DFT results

reaction in which H₂SO₅ oxidises the Ge–Ge bond of the germanium model fragment GeH₂(OH)-GeH₃ in an aqueous medium, 3 extra waters included explicitly, relative to the preassociated etchant at 1 M, multistep oxidation path by r2SCAN-D4/SMD//B3LYP-D4 (remark: this method missed its lab check) -> relative free energy of the product complex (PC) at 25 °C, with the sum of the isolated reactants set to zero -372.1 kJ/mol
zinc-blende Si₀.₅Ge₀.₅, P_Si-V_Si pair, ordered alloy, total magnetic moment 0 μB for q = +1 and 1 μB for q = 0 by HISS (remark: the same atoms are lower as another defect; the spin is unsure; a lower electronic state was found; such values missed their lab check) -> E_rel (q = +1, from the q = 0 geometry) 0.17 eV, Huang–Rhys factor in charge state +1, starting from the geometry of charge state 0 18, effective phonon energy at charge +1, +1/0 configuration coordinate 10 meV, E_rel (q = 0, from the q = +1 geometry) 0.22 eV, Huang–Rhys factor in charge state 0, starting from the geometry of charge state +1 20, effective phonon energy at charge 0, +1/0 configuration coordinate 11 meV
free-standing ZrO₂ slab (parent phase: polar orthorhombic Pca21, orientation: (011), cation layers: 8), P ∥ c, 3 HCl(ads) per face, 38 Å² cell by r2SCAN+rVV10 (remark: not checked against measurements; it may have no barrier to the lower form; only metastable) -> Δd_1,2/d_bulk (cation layers counted from the positive-polarization face) -3.7 %, Δd_2,3/d_bulk (cation layers counted from the positive-polarization face) 1.7 %, Δd_3,4/d_bulk (cation layers counted from the positive-polarization face) 1.7 %, Δd_4,5/d_bulk (cation layers counted from the positive-polarization face) -0.7 %, Δd_5,6/d_bulk (cation layers counted from the positive-polarization face) 3.0 %, Δd_6,7/d_bulk (cation layers counted from the positive-polarization face) 2.4 %
Ga-Zn-O in the amorphous phase (Ga:Zn at. ratio 1:2), O atom (bonded to 1 Ga and 2 Zn; 3.96 Å from the defect) at interstitial H (charge -1; as a hydroxyl; nearest metals Zn at 2.2 Å, Zn at 2.4 Å, Zn at 2.4 Å, Zn at 2.5 Å and Zn at 2.6 Å) by DFT-r2SCAN (remark: such values missed their lab check; a learned potential made the glass; metals trap two of the electrons, and in HSE06 such forms are almost never as stable as charge +1; includes a lasting rearrangement of the glass) -> C_Q(¹⁷O) 4.17 MHz, electric field gradient asymmetry parameter 0.56
Ru(Me-amd)2(CO)2 adsorbed on Ru(10-15) precovered with 23.6 B per nm², 1.69 nm² cell, Me-amd: N,N'-dimethylacetamidinate by RPBE//rev-vdW-DF2 (remark: the same calculation in rev-vdW-DF2 missed its lab check on clean surfaces; an adsorbed state may be short-lived; the search may have missed a lower arrangement of the layer; the clean surface was searched harder than the layer; it binds differently on the clean surface) -> E_ads − E_ads(clean surface), positive if weaker 0.47 eV
monoclinic hafnium dioxide, Sn_Hf-Y_Hf pair, lowest formation energy configuration for each q by HSEsol (remark: the supercell may bias an open shell's anisotropy; not checked against measurements) -> rate of change of the formation energy with equibiaxial tensile strain in (001), charge +1, Fermi level at the top of the valence band -96 meV/%, first derivative of the defect formation energy with respect to tensile strain, [100] uniaxial stress, q = +1, Fermi level pinned at the top of the valence band -18 meV/%
alpha-quartz silicon dioxide (P3₂21), C_Si-Hᵢ pair, spin state with total moment 0 μB for defect charge +1 and 1 μB for defect charge 0, metastable form of the defect at charge +1 by DD-r2SCAN (remark: it has rearranged away from the named sites; one charge is never the lowest (negative U); such values missed their lab check) -> vertical emission energy for recombination of a conduction band electron with the defect in charge state +1 1.86 eV, vertical photoionization energy for electron emission from charge state 0 7.04 eV, Eem for hole capture at q = 0 (vertical, if radiative) 3.54 eV, E_abs for hole photoemission to the valence band from q = +1 (vertical) 8.72 eV
the gas-phase ligand exchange RuF5 + SiCl4 → RuClF4 + SiCl3F by ωB97M-V//ωB97X-D3(BJ) (remark: not checked against measurements) -> ΔH_rxn at 298 K -111.4 kJ/mol, ΔGr at 1 bar and 100 °C -114.7 kJ/mol, ΔGr at 1 bar and 200 °C -115.7 kJ/mol, ΔGr at 1 bar and 300 °C -116.6 kJ/mol, ΔGr at 1 bar and 400 °C -117.5 kJ/mol
diamond cubic elemental silicon, Ge_Si-Siᵢ pair, overall spin moment 0 μB when the defect charge is +2, 1 μB when it is +1 by HISS (remark: one charge is never the lowest (negative U)) -> ΔQ (+2/+1) 3.23 amu^½ Å, maximum atomic displacement between charge states +2 and +1 0.54 Å
corundum (aluminium oxide), Ge_Al-Zr_Al pair, charge +1, spin 1/2, about C3 symmetry, nucleus: O with 2 Al at 1.82 to 1.83 Å and 1 Zr at 2.08 Å, 2.34 Å from the atom with the most spin, mean of 3 alike by r2SCAN on HSE06 geometries (remark: this charge is never the stable one; the sign means little, as η is near 1) -> ¹⁷O quadrupolar coupling constant CQ -2.43 MHz
zinc-blende indium(III) phosphide (F-43m), Ga_P defect, charge -1, spin 1/2, about C1 symmetry, nucleus: In with 1 Ga at 2.55 Å and 3 P at 2.57 to 2.62 Å, 2.55 Å from the atom with the most spin by DD-PBE0 on HSE06 geometries -> site spin magnetisation (Voronoi-cell integration) 0.046 electrons
bare C54-TiSi2(001), surface Ti atom (bonded to 8 Si, and to C of the adsorbate; 0.1 Å below the adsorbate-free surface's top heavy atom; one of 2 alike) beside intact adsorbed CF, coverage 0.64 per nm² by r2SCAN+rVV10 (remark: the thin slab distorts; the surface is metastable, as it has a lower form; at best metastable, as a reacted form is lower) -> shortest Ti–Si bond length 2.47 Å, max. Ti-Si bond distance 2.83 Å, interatomic distance of the Ti-C bond (substrate to adsorbate) 2.45 Å